Simulation summary

With PBE, we obtain for a substitutional Al impurity at the Si site in MgSiO3 (space group R32) (1 out of 8) a cell spin magnetic moment of 0.998 Bohr magnetons and a highest spin magnetic moment among all atomic sites of 0.111 Bohr magnetons.
With LDA, we obtain for a neutral missing N atom (next to 1 Si) in ordered Sn1.5Si1.5N4 (space group P-6) (28-site supercell) (remark: doubtful) a cell spin magnetic moment of 0.341 Bohr magnetons and a highest spin magnetic moment among all atomic sites of 0.123 Bohr magnetons.
With PBEsol, we obtain for a substitutional B impurity at the Ge site in Ge3N4 (space group I-43d) (1 out of 12) a cell spin magnetic moment of 0.999 Bohr magnetons and a highest spin magnetic moment among all atomic sites of 0.074 Bohr magnetons.
Calculations on a neutral Cu interstitial in Ge5SiN8 (space group I-4) (28-atom cell) with PBEsol (remark: doubtful: the moment doesn't fit the electron count, so bands are partly filled on this k-mesh) yield a cell spin magnetic moment of 0.778 Bohr magnetons and a highest spin magnetic moment among all atomic sites of 0.124 Bohr magnetons.
Calculations on a neutral missing Ge atom in ordered Sn0.5Ge0.5O2 (space group P2/c) (24-site supercell) with LDA yield a cell spin magnetic moment of 4 Bohr magnetons and a highest spin magnetic moment among all atomic sites of 0.776 Bohr magnetons.
With PBE, we obtain for a neutral Cs vacancy (site 2 of 2) in alpha-Cs3Sb2Cl9 (space group P321) (28-atom cell) (remark: doubtful: the moment doesn't fit the electron count, so bands are partly filled on this k-mesh) a cell spin magnetic moment of 0.561 Bohr magnetons and a highest spin magnetic moment among all atomic sites of 0.061 Bohr magnetons.
Calculations on a substitutional P impurity at the O site (site 1 of 4) in ScAlTa2O8 (space group Imm2) (1 out of 24) with RPBE yield a cell spin magnetic moment of 1 Bohr magnetons and a highest spin magnetic moment among all atomic sites of 0.547 Bohr magnetons.
With LDA, we obtain for a neutral missing Mo atom (site 1 of 4) in ordered MoS0.25Se1.75 (space group P3m1) (36-site supercell) (remark: doubtful) a cell spin magnetic moment of 0.000 Bohr magnetons.
Calculations on Fe substituting for W in WS2 (space group P63/mmc) (1 in 8) with PBE yield a cell spin magnetic moment of 2 Bohr magnetons and a highest spin magnetic moment among all atomic sites of 1.903 Bohr magnetons.
Calculations on a substitutional N impurity at the O site in ilmenite-type CdTiO3 (doped with 16.7% nitrogen) with PBEsol yield a cell spin magnetic moment of 1 Bohr magnetons and a highest spin magnetic moment among all atomic sites of 0.471 Bohr magnetons.
With PBEsol, we obtain for a substitutional Se impurity at the I site (site 1 of 3) in CsGeBrI2 (space group Pmm2) (doped with 25% selenium) (remark: doubtful) a cell spin magnetic moment of 0.197 Bohr magnetons and a highest spin magnetic moment among all atomic sites of 0.042 Bohr magnetons.
Calculations on a substitutional I impurity at the Se site (next to 3 Hf) in HfSnSe4 (space group P-3m1) (1 out of 16) with HSE06 (remark: doubtful) yield a cell spin magnetic moment of 0.499 Bohr magnetons and a highest spin magnetic moment among all atomic sites of 0.054 Bohr magnetons.
With vdW-DF-cx, we obtain for a neutral K vacancy in K2PdCl4 (space group P4/mmm) (under +0.75% of biaxial strain in the (001) plane, 28-atom cell) a cell spin magnetic moment of 1 Bohr magnetons and a highest spin magnetic moment among all atomic sites of 0.130 Bohr magnetons.
With LDA, we obtain for a neutral Al-on-P antisite in cubic AlP (54-site supercell) a cell spin magnetic moment of 2 Bohr magnetons and a highest spin magnetic moment among all atomic sites of 0.570 Bohr magnetons.
Calculations on Bi substituting for Sn in SnSi4C5 (space group P3m1) (1 in 4) with LDA (remark: doubtful) yield a cell spin magnetic moment of 0.000 Bohr magnetons and a highest spin magnetic moment among all atomic sites of 0.000 Bohr magnetons.
With r2SCAN, we obtain for Ti substituting for Nb in rhombohedral KNbO3 (space group R3m) (1 in 7) a cell spin magnetic moment of 0.999 Bohr magnetons and a highest spin magnetic moment among all atomic sites of 0.085 Bohr magnetons.
Calculations on a neutral missing Ba atom in BaS2 (space group C2/c) (24-site supercell) with PBE yield a cell spin magnetic moment of 1.966 Bohr magnetons and a highest spin magnetic moment among all atomic sites of 0.096 Bohr magnetons.
With PW91, we obtain for a neutral native Al interstitial in CsAlO2 (space group Fd-3m) (32-site supercell) a cell spin magnetic moment of 1 Bohr magnetons and a highest spin magnetic moment among all atomic sites of 0.134 Bohr magnetons.
Calculations on a substitutional Pb impurity at the Ga site (site 2 of 3) in ordered Ga0.375Al0.625N (space group P3m1) (doped with 11.1% lead) with PBEsol yield a cell spin magnetic moment of 0.920 Bohr magnetons and a highest spin magnetic moment among all atomic sites of 0.166 Bohr magnetons.
Calculations on a neutral missing Cd atom in CdSnF6 (space group R-3) (32-site supercell) with vdW-DF-C09 yield a cell spin magnetic moment of 2 Bohr magnetons and a highest spin magnetic moment among all atomic sites of 0.226 Bohr magnetons.
Calculations on P substituting for C (next to 1 In and 3 V) in InVC2 (space group R3m) (25% P) with revPBE (remark: doubtful: the moment doesn't fit the electron count, so bands are partly filled on this k-mesh) yield a cell spin magnetic moment of 0.812 Bohr magnetons and a highest spin magnetic moment among all atomic sites of 0.818 Bohr magnetons.
With vdW-DF2, we obtain for a substitutional Si impurity at the As site in ordered GaP0.75As0.25 (space group R-3m) (1 out of 4) (remark: doubtful) a cell spin magnetic moment of 0.270 Bohr magnetons and a highest spin magnetic moment among all atomic sites of 0.058 Bohr magnetons.
With HSE06, we obtain for a neutral Mo-on-Te antisite (next to 3 Mo) in ordered W0.5Mo0.5SeTe (space group P3m1) (24-site supercell) a cell spin magnetic moment of 2 Bohr magnetons and a highest spin magnetic moment among all atomic sites of 1.879 Bohr magnetons.
Calculations on a substitutional P impurity at the O site in Ba2LaSbO6 (space group R-3) (1 out of 24) with PBE yield a cell spin magnetic moment of 1 Bohr magnetons and a highest spin magnetic moment among all atomic sites of 0.337 Bohr magnetons.
With HSE06, we obtain for a substitutional In impurity at the Zn site (next to 3 S and 1 Se) in CdZn2S2Se (space group P3m1) (1 out of 8) (remark: doubtful) a cell spin magnetic moment of 0.500 Bohr magnetons and a highest spin magnetic moment among all atomic sites of 0.151 Bohr magnetons.
With LDA, we obtain for Si substituting for N in NiN2O6 (space group Pa-3) (1 in 8) a cell spin magnetic moment of 7 Bohr magnetons and a highest spin magnetic moment among all atomic sites of 1.523 Bohr magnetons.
Calculations on a substitutional N impurity at the O site (2-fold site) in CrZrO3 (space group Pnma) (doped with 8.33% nitrogen) with PBE+U (remark: not the ground state) yield a cell spin magnetic moment of 15 Bohr magnetons and a highest spin magnetic moment among all atomic sites of 3.616 Bohr magnetons.
Calculations on a substitutional In impurity at the Si site in ZnSiN2 (space group P3m1) (-0.75% biaxial strain in the (0001) plane (indexed on the ordered cell), 11.1% In doping) with PBEsol (remark: doubtful) yield a cell spin magnetic moment of 0.325 Bohr magnetons and a highest spin magnetic moment among all atomic sites of 0.044 Bohr magnetons.
Calculations on a substitutional O impurity at the N site in cubic AlN (space group F-43m) (1 out of 27) with AM05 (remark: doubtful) yield a cell spin magnetic moment of 0.307 Bohr magnetons and a highest spin magnetic moment among all atomic sites of 0.011 Bohr magnetons.
Calculations on a neutral missing Hf atom (site 1 of 2) in ordered Hf0.75Zr0.25O2 (space group P-4m2) (48-site supercell) with r2SCAN yield a cell spin magnetic moment of 4 Bohr magnetons and a highest spin magnetic moment among all atomic sites of 0.636 Bohr magnetons.
Calculations on a neutral missing Cs atom in Cs2NiO2 (space group I4/mmm) (25-site supercell) with PBEsol (remark: doubtful) yield a cell spin magnetic moment of 9 Bohr magnetons.
With r2SCAN, we obtain for a neutral Nb-on-Lu antisite (site 2 of 2) in ordered LuTa0.5Nb0.5O4 (space group P2) (24-site supercell) a cell spin magnetic moment of 2 Bohr magnetons and a highest spin magnetic moment among all atomic sites of 1.371 Bohr magnetons.